triclinic F<sub>5</sub>GaMg (P1) by r2SCAN0, of the electrons alone, at long wavelengths → birefringence δ 0.008, n 1.392
scheelite GeO<sub>4</sub>Zr by PBE0, of the electrons alone, at long wavelengths → birefringence δ 0.053, n 2.061
Tb3AuO6 (P-1) by r2SCANh, of the electrons alone, at long wavelengths → birefringence δ 0.285, n 2.107
cuspidine-type Ga<sub>2</sub>La<sub>4</sub>O<sub>9</sub> by HSE06, of the electrons alone, at long wavelengths → birefringence δ 0.018, n 1.874
cubic GeMg<sub>6</sub>O<sub>8</sub> (Fm-3m) by HSE06, of the electrons alone, at long wavelengths → birefringence δ 0.000, n 1.716